Calculated properties

The reaction [C6H5N]H* + Ti(NMe2)4 → [C6H5N]Ti(NMe2)3* + HNMe2 (Ti(NMe2)4 = tetrakis(dimethylamido)titanium) at a full inhibitor layer of aniline (bound by aniline + OH* → C6H6N* + H2O; 2.7 per nm²) on amorphous TiO₂ film surface with an areal OH density of 4.1/nm² (1.46 nm² periodic slab model) was studied in optB88-vdW//r²SCAN+rVV10 (remark: not checked against measurements; one patch of a glass that a learned potential made), where its apparent activation energy relative to the separated reactants equals -0.34 eV, its Ea from the adsorbed state equals 1.20 eV, its adsorbed-product state energy with respect to the isolated reactants equals -1.68 eV and its reaction energy from the separated reactants to the separated products equals -1.12 eV.
The reaction F* + aniline → NHPh* + HF on amorphous Al2O3 with 7.2 F per nm² (1.11 nm² cell) was studied in HSE06-D3(BJ)//r²SCAN+rVV10 (remark: r2SCAN+rVV10 missed its lab check on barriers; one patch of a glass that a learned potential made; the slab has a lower form), where its apparent activation energy relative to the separated reactants equals 0.13 eV.
Within rev-vdW-DF2//r²SCAN+rVV10, the reaction [C2H5O]* + Mo(PhEt)2 → [C2H5O]Mo(PhEt)* + PhEt (Mo(PhEt)2 = bis(ethylbenzene)molybdenum) at a full inhibitor layer of ethanol (bound by EtOH → C2H5O* + ½ H2; 5.9 per nm²), less one molecule per cell, on bare Mo(110) (1.54 nm² cell) (remark: not checked against measurements; from a constrained structure, not a true saddle; the reference layer relaxed to a lower form) is found to have an apparent activation energy relative to the separated reactants of 2.17 eV and an Ea from the adsorbed state of 2.80 eV.
Within ωB97M-V//r²SCAN+rVV10, the reaction Ru(tmm)(CO)3 → Ru(tmm)(CO)2* + CO (Ru(tmm)(CO)3 = tricarbonyl(trimethylenemethane)ruthenium) at a full inhibitor layer of acetylacetone (enol) (bound by Hacac + OH* → C5H7O2* + H2O; 3.1 per nm²) on amorphous Ta₂O₅ film surface with an areal OH density of 4.7/nm² (1.27 nm² periodic slab model) (remark: not checked against measurements; an unconfirmed saddle; one patch of a glass that a learned potential made; the slab has a lower form) is found to have an apparent activation energy relative to the separated reactants of 1.06 eV, an Ea from the adsorbed state of 1.83 eV and an increase in TS energy caused by the inhibitor, relative to the uninhibited surface, each at its best site of 0.42 eV.
The reaction Mo(NtBu)2(NMe2)2 → Mo(NtBu)2(NMe2)* + NMe2* (Mo(NtBu)2(NMe2)2 = bis(tert-butylimido)bis(dimethylamido)molybdenum) at a full inhibitor layer of butylphosphonic acid (bound by BuPO3H2 → PC4H10O3* + ½ H2; 5.6 per nm²) on bare TiN(100) (1.78 nm² cell) was studied in optB88-vdW//r²SCAN+rVV10 (remark: not checked against measurements; a surface atom is drawn up, over an unknown barrier; from a constrained structure, not a true saddle; its electronic state is in doubt; the inhibitors move aside, over an unknown barrier), where its apparent activation energy relative to the separated reactants equals 8.57 eV, its Ea from the adsorbed state equals 9.39 eV and its increase in TS energy caused by the inhibitor, relative to the uninhibited surface, each at its best site equals 11.19 eV.
Within optB88-vdW//r²SCAN+rVV10, the reaction [C2H6N]* + MoO2Cl2 → Cl* + [C2H6N]MoO2Cl at a full inhibitor layer of (dimethylamino)trimethylsilane (bound by SiMe3(NMe2) → SiC3H9* + C2H6N*; 0.8 per nm²) on bare amorphous HfO2 (1.19 nm² cell) (remark: not checked against measurements; from a constrained structure, not a true saddle; one patch of a glass that a learned potential made) is found to have an apparent activation energy relative to the separated reactants of -0.22 eV and an Ea from the adsorbed state of 1.27 eV.
The reaction [C4H12NSi]* + Ru(chd)(CO)3 → [C4H12NSi]Ru(chd)(CO)2* + CO (Ru(chd)(CO)3 = tricarbonyl(1,3-cyclohexadiene)ruthenium) at a full inhibitor layer of bis(dimethylamino)dimethylsilane (bound by SiMe2(NMe2)2 + H* → SiC4H12N* + C2H7N; 0.7 per nm²) on methylated amorphous SiO2 (a model of SiOCH), with 2.8 Si-CH3 and 1.4 OH per nm² (1.45 nm² cell) was studied in rev-vdW-DF2//r²SCAN+rVV10 (remark: not checked against measurements; an unconfirmed saddle; one patch of a glass that a learned potential made; the slab may have a lower form), where its apparent activation energy relative to the separated reactants equals 1.31 eV and its Ea from the adsorbed state equals 1.87 eV.
The reaction B-O + H2O → B-OH + H-O of one molecule with one B-O bond in BPSG oxide with atomic ratios B/Si = 3/14 and P/Si = 2/14 (simulation cell Si₂₈B₆P₄O₇₅) (for one 1.37 Å B–O bond chosen for a low-energy transition state, attacked B bonded to 3 O, leaving O bonded to 1 B and 1 Si with a bond angle of 123°) was studied in PBE0-D3(BJ) on r²SCAN+rVV10 geometries (remark: barely checked against measurements; the glass is a bond-switching model; probably about 0.2 eV too low, to judge by coupled cluster on molecules), where its reaction barrier measured from the free molecule and the empty glass equals 0.51 eV and its ETS − E(lowest state of the molecule beside the bond) equals 1.21 eV.
Within ωB97M-V//r²SCAN+rVV10, the reaction MeSO3H → O3SMe* + H* (by O-H scission, opening one of the surface's Si-N bonds; MeSO3H = methanesulfonic acid) on a-Si₃N₄ surface bearing 4.3 NH₂ groups and 4.3 NH groups per nm² (1.16 nm² periodic slab model) (remark: r2SCAN+rVV10 missed its lab check on barriers; a higher saddle may lie on the way; its edge-sharing tetrahedra may be unusually reactive; one patch of a glass that a learned potential made; the slab has a lower form) is found to have an apparent activation energy relative to the separated reactants of -1.25 eV and a largest Ea from a path minimum of 0.41 eV.
Within rev-vdW-DF2//r²SCAN+rVV10, the reaction Ru(cymene)(chd) → C16H21Ru* + H* (by C-H scission; Ru(cymene)(chd) = (1,3-cyclohexadiene)(p-cymene)ruthenium) at a full inhibitor layer of acetylacetone (enol) (bound by Hacac → C5H7O2* + ½ H2; 2.5 per nm²) on clean Ru(0001) surface (1.57 nm² periodic slab model) (remark: not checked against measurements; the inhibitors move aside, over an unknown barrier) is found to have an apparent activation energy relative to the separated reactants of 1.22 eV, an Ea from the adsorbed state of 2.12 eV and an increase in TS energy caused by the inhibitor, relative to the uninhibited surface, each at its best site of 3.05 eV.
The reaction Hf(NEtMe)4 → C12H31HfN4* + H* (by C-H scission; Hf(NEtMe)4 = tetrakis(ethylmethylamido)hafnium) at a full inhibitor layer of butanethiol (bound by BuSH → C4H9* + S* + ½ H2; 2.7 per nm²) on clean W(110) surface (1.48 nm² periodic slab model) was studied in optB88-vdW//r²SCAN+rVV10 (remark: not checked against measurements; the inhibitors move aside, over an unknown barrier), where its apparent activation energy relative to the separated reactants equals -0.29 eV and its increase in TS energy caused by the inhibitor, relative to the uninhibited surface, each at its best site equals 2.43 eV.
The reaction B-O + H2O → B-OH + H-O of one molecule with one B-O bond in BSG (Si₃₀B₈O₇₂, B:Si = 4:15) (for one 1.37 Å B–O bond chosen for a low-energy transition state, attacked B bonded to 3 O, leaving O bonded to 1 B and 1 Si with a bond angle of 124°) was studied in rev-vdW-DF2 on r²SCAN+rVV10 geometries (remark: barely checked against measurements; the glass is a bond-switching model; probably about 0.2 eV too low, to judge by coupled cluster on molecules), where its reaction barrier measured from the free molecule and the empty glass equals 0.30 eV and its ETS − E(lowest state of the molecule beside the bond) equals 0.77 eV.
The reaction Ru(tmm)(CO)3 → Ru(tmm)(CO)2* + CO* (Ru(tmm)(CO)3 = tricarbonyl(trimethylenemethane)ruthenium) at a full inhibitor layer of 1-octanethiol (bound by OctSH → C8H17S* + ½ H2; 6.1 per nm²), less one molecule per cell, on clean Cu(111) surface (1.48 nm² periodic slab model) was studied in rev-vdW-DF2//r²SCAN+rVV10 (remark: not checked against measurements; a higher saddle may lie on the way; an unconfirmed saddle; the inhibitors move aside, over an unknown barrier), where its apparent activation energy relative to the separated reactants equals 2.95 eV, its Ea from the adsorbed state equals 3.45 eV and its increase in TS energy caused by the inhibitor, relative to the uninhibited surface, each at its best site equals 3.01 eV.
Within r²SCAN on r²SCAN+rVV10 geometries, the reaction La-O + H2O → La-OH + H-O of one molecule with one La-O bond in a-LaAlO₃ (lowest identified by screening such bonds) (remark: barely checked against measurements; a learned potential made the glass; probably about 0.2 eV too low, to judge by coupled cluster on molecules; the search is unsure in glasses with a metal; the molecule may have easier ways to react; the attacked bond doesn't fully break) is found to have a reaction barrier measured from the free molecule and the empty glass of -0.64 eV.
The reaction Si-CH3 + HCl → Si-Cl + CH4 of one molecule with one Si-CH3 bond in non-crystalline SiCN hydrogenated to 39 at.% H (cell formula Si₃₆N₂₂C₂₈H₅₄) (lowest identified by screening such bonds) was studied in PBE0-D3(BJ) on r²SCAN+rVV10 geometries (remark: barely checked against measurements; the glass is a bond-switching model; probably about 0.2 eV too low, to judge by coupled cluster on molecules; a higher saddle may lie on the way), where its reaction barrier measured from the free molecule and the empty glass equals 0.67 eV.
Within rev-vdW-DF2 on r²SCAN+rVV10 geometries, the reaction Si-O + H2O → Si-OH + H-O of one molecule with one Si-O bond in a-Na₂Si₂O₅ (for one 1.57 Å Si–O bond chosen for a low-energy transition state, attacked Si bonded to 4 O, leaving O bonded to 1 Si and 3 Na at 92°, 100° and 147° to that bond) (remark: barely checked against measurements; a learned potential made the glass; other bonds change too; probably about 0.2 eV too low, to judge by coupled cluster on molecules; the search is unsure in glasses with a metal; the attacked bond doesn't fully break) is found to have a reaction barrier measured from the free molecule and the empty glass of 0.13 eV.